Simulation summary

Crystal; Case; Functional; Remark; Tungsten 4f7/2 electron binding energy below the Fermi level after calibration against a single experimental peak [eV]; ΔBE(W 4f7/2) vs. the substrate peak [eV]; Initial-state contribution to the W 4f7/2 core-level shift relative to the substrate peak [eV]; Final-state (screening) contribution to the W 4f7/2 binding energy shift from the substrate line [eV]
adsorbate-free W(110); "surface W atom (bonded to 10 W, and to Al of the adsorbate; level with the adsorbate-free surface's top heavy atom; W-W 2.69 to 3.19 Å, W-adsorbate Al 3.19 Å) beside the adsorbed product of the step AlMe3 → AlMe2* + Me*, coverage 0.88 per nm²"; r2SCAN ΔSCF on r2SCAN+rVV10 geometries; "its lab check passed, but had no case like this; the product may have lower forms"; 31.24; -0.15; 0.02; -0.17